Task: estimate the DFT (r2SCAN) result for BiTaO4 (bismuth orthotantalate) (Pnc2, #30).
Answer: ⟨q_Bader⟩(Bi) 2.06 e, ⟨q_Bader⟩(Ta) 2.97 e and ⟨q_Bader⟩(O) -1.26 e

Q: What does r2SCAN+rVV10 give for Cs2Np2PuTe6 (C2/m)?
A: The ⟨q_Bader⟩(Cs) is 0.78 e, the ⟨q_Bader⟩(Np) is 1.68 e, the ⟨q_Bader⟩(Pu) is 1.62 e and the ⟨q_Bader⟩(Te) is -1.09 e.

Task: estimate the r2SCAN+U result for Ba2FeOsO6 (R-3m).
Answer: ⟨q_Bader⟩(Ba) 1.62 e, ⟨q_Bader⟩(Fe) 1.84 e, ⟨q_Bader⟩(Os) 2.31 e and ⟨q_Bader⟩(O) -1.23 e

Task: estimate the DFT (r2SCAN) result for Au2Ga (Cmc21, #36).
Answer: ⟨q_Bader⟩(Au) -0.36 e and ⟨q_Bader⟩(Ga) 0.73 e

Task: estimate the r2SCAN+rVV10 result for BaAgSbSe3 (C2/c, #15).
Answer: ⟨q_Bader⟩(Ag) 0.28 e, ⟨q_Bader⟩(Ba) 1.47 e, ⟨q_Bader⟩(Sb) 0.88 e and ⟨q_Bader⟩(Se) -0.88 e

Task: estimate the DFT (r2SCAN) result for HfNiCuZn (F-43m, #216).
Answer: ⟨q_Bader⟩(Hf) 1.57 e, ⟨q_Bader⟩(Ni) -0.87 e, ⟨q_Bader⟩(Cu) -0.64 e and ⟨q_Bader⟩(Zn) -0.06 e

Task: estimate the DFT (r2SCAN) result for Tl2(PF6)Cl (R-3m).
Answer: ⟨q_Bader⟩(Tl) 0.86 e, ⟨q_Bader⟩(P) 4.00 e, ⟨q_Bader⟩(Cl) -0.75 e and ⟨q_Bader⟩(F) -0.83 e

Q: What does DFT (r2SCAN) give for Ca2CuAuN (P21/m, #11)?
A: The ⟨q_Bader⟩(Ca) is 1.44 e, the ⟨q_Bader⟩(Cu) is 0.04 e, the ⟨q_Bader⟩(Au) is -1.16 e and the ⟨q_Bader⟩(N) is -1.76 e.

Task: estimate the DFT (r2SCAN) result for La7In3 (Immm, #71).
Answer: ⟨q_Bader⟩(La) 0.72 e and ⟨q_Bader⟩(In) -1.68 e

Q: What does DFT (r2SCAN) give for TlCaF5 (C2/c)?
A: The ⟨q_Bader⟩(Tl) is 1.98 e, the ⟨q_Bader⟩(Ca) is 1.70 e and the ⟨q_Bader⟩(F) is -0.74 e.

Task: estimate the DFT (r2SCAN) result for BaAg2ZnF6 (P21/c, #14).
Answer: ⟨q_Bader⟩(Ag) 0.76 e, ⟨q_Bader⟩(Ba) 1.70 e, ⟨q_Bader⟩(Zn) 1.52 e and ⟨q_Bader⟩(F) -0.79 e

Task: estimate the DFT (r2SCAN) result for La6Au5Ga (Immm, #71).
Answer: ⟨q_Bader⟩(La) 1.45 e, ⟨q_Bader⟩(Au) -1.52 e and ⟨q_Bader⟩(Ga) -1.15 e

Task: estimate the r2SCAN+rVV10 result for C8H14O4 (P21/c).
Answer: ⟨q_Bader⟩(C) 0.44 e, ⟨q_Bader⟩(H) 0.11 e and ⟨q_Bader⟩(O) -1.25 e

Task: estimate the DFT (r2SCAN) result for Li14P2O3N6 (P-3).
Answer: ⟨q_Bader⟩(Li) 0.87 e, ⟨q_Bader⟩(P) 3.49 e, ⟨q_Bader⟩(O) -1.70 e and ⟨q_Bader⟩(N) -2.34 e

Q: What does DFT (r2SCAN) give for Ba3AgTe2O9 (P-3m1, #164)?
A: The ⟨q_Bader⟩(Ag) is 0.81 e, the ⟨q_Bader⟩(Ba) is 1.62 e, the ⟨q_Bader⟩(Te) is 2.96 e and the ⟨q_Bader⟩(O) is -1.29 e.

Q: What does r2SCAN+rVV10 give for C12H24N2O6S2V (P1, #1)?
A: The ⟨q_Bader⟩(N) is -1.14 e, the ⟨q_Bader⟩(H) is 0.14 e, the ⟨q_Bader⟩(V) is 2.07 e, the ⟨q_Bader⟩(C) is 0.35 e, the ⟨q_Bader⟩(O) is -1.19 e and the ⟨q_Bader⟩(S) is -0.04 e.

Q: What does DFT (r2SCAN) give for MgIn2TiO6 (R3, #146)?
A: The ⟨q_Bader⟩(Mg) is 1.76 e, the ⟨q_Bader⟩(In) is 1.96 e, the ⟨q_Bader⟩(Ti) is 2.35 e and the ⟨q_Bader⟩(O) is -1.34 e.

Q: What does r2SCAN+rVV10 give for Rb3AgHg2Cl8 (P-3m1)?
A: The ⟨q_Bader⟩(Rb) is 0.89 e, the ⟨q_Bader⟩(Ag) is 0.66 e, the ⟨q_Bader⟩(Hg) is 0.85 e and the ⟨q_Bader⟩(Cl) is -0.63 e.

Task: estimate the DFT (r2SCAN) result for AgAu14Bi (P4/mmm, #123).
Answer: ⟨q_Bader⟩(Ag) 0.30 e, ⟨q_Bader⟩(Au) -0.08 e and ⟨q_Bader⟩(Bi) 0.80 e

Task: estimate the r2SCAN+rVV10 result for Rb2PtI4Cl2 (C2/m, #12).
Answer: ⟨q_Bader⟩(Rb) 0.84 e, ⟨q_Bader⟩(Pt) 0.46 e, ⟨q_Bader⟩(I) -0.28 e and ⟨q_Bader⟩(Cl) -0.51 e

Task: estimate the r2SCAN+rVV10 result for SrPtBi2 (Cmmm).
Answer: ⟨q_Bader⟩(Sr) 1.40 e, ⟨q_Bader⟩(Pt) -1.03 e and ⟨q_Bader⟩(Bi) -0.18 e

Q: What does DFT (r2SCAN) give for Ag2B2SeS3 (C2)?
A: The ⟨q_Bader⟩(Ag) is 0.44 e, the ⟨q_Bader⟩(B) is 1.42 e, the ⟨q_Bader⟩(Se) is -0.58 e and the ⟨q_Bader⟩(S) is -1.04 e.

Q: What does r2SCAN+U give for CaCoNpO6 (P-31c)?
A: The ⟨q_Bader⟩(Ca) is 1.66 e, the ⟨q_Bader⟩(Co) is 1.51 e, the ⟨q_Bader⟩(Np) is 2.92 e and the ⟨q_Bader⟩(O) is -1.02 e.

Q: What does DFT (r2SCAN) give for Cu2In (Fd-3m)?
A: The ⟨q_Bader⟩(Cu) is -0.21 e and the ⟨q_Bader⟩(In) is 0.41 e.